Calculated properties

VPdAu6 intermetallic (C2/m, monoclinic)
functional: r²SCAN
electronic density of states near the Fermi level (within about 0.2 eV): 0.464 states/eV per atom
spin polarisation in the vicinity of the Fermi level: 19.30 %
largest local spin magnetic moment μ_spin: 2.409 μB

NiAl2 intermetallic (C2/m, monoclinic), +1.5% biaxial strain in the (100) plane, other dimensions held
functional: r²SCAN
average distance from each atom to its closest neighbor: 2.485 Å
shortest Ni–neighbor distance in the first coordination shell: 2.455 Å
longest Ni bond length in the first coordination shell: 2.932 Å

BaLi2GeSSe3 (P1, triclinic)
functional: SevenNet-l3i5+D3(BJ) (machine-learned potential)
lowest optical phonon frequency at Γ (imaginary shown as negative): 55.42 cm^-1

cadmium fluoride (CdF2) (Pnma, orthorhombic)
functional: r²SCAN
average electron effective mass: 0.36 m₀
measured: CdF2 (Fm-3m): electron mass 0.4 m_e

Y3Sc3AsSe5 (Cm, monoclinic)
functional: PET-MAD-S 1.6 (machine-learned potential)
Voigt–Reuss–Hill shear modulus: 39.80 GPa
Hill Young's modulus E_H: 101.6 GPa
Poisson's ratio ν_H in the Hill approximation: 0.277
isotropic aggregate V_P: 4.879 km s⁻¹
aggregate shear-wave velocity V_S: 2.710 km s⁻¹
Debye characteristic temperature from elastic data: 319.5 K

zinc indium aluminum selenide (Zn3InAlSe6) (R3, rhombohedral), +1.5% biaxial strain in the (0001) plane
functional: HSE
calculated band gap: 2.24 eV

C10H6S2 (P-1, triclinic)
functional: LDA
calculated min. direct gap: 2.346 eV

Pb3ZnSe4 (R-3m)
functional: PET-OMAD-S (machine-learned potential)
elastic constant C44: 28.47 GPa
Poisson's ratio ν_H in the Hill approximation: 0.379
isotropic aggregate V_P: 2.964 km s⁻¹
aggregate shear-wave velocity V_S: 1.307 km s⁻¹
Debye characteristic temperature from elastic data: 149.1 K

BaSrAg2BiSb (Imm2, orthorhombic)
functional: SevenNet-0 (machine-learned potential)
volume per atom: 32.0 Å3/atom

GaSb3S3Te3 (Pm), -0.5% uniaxial strain along [010]
functional: r²SCAN+D3(BJ)
reflectance R at λ = 589 nm: 53.84 %
optical constant n at 589 nm: 4.631
extinction coefficient k at 589 nm: 2.902
optical constant n at 193 nm: 1.194
extinction coefficient k at 193 nm: 1.712

GaBPAs (R3m, rhombohedral)
functional: BEEF-vdW
elastic constant C13: 35.45 GPa
elastic constant C33: 230.6 GPa
elastic constant C44: 62.73 GPa
Poisson's ratio ν_H in the Hill approximation: 0.194
estimated Vickers hardness (empirical correlation): 10.59 GPa
isotropic aggregate V_P: 6.463 km s⁻¹

In4Al2P5As (P3m1), +1.6% biaxial strain in the (0001) plane
functional: r²SCAN
average electron effective mass: 0.11 m₀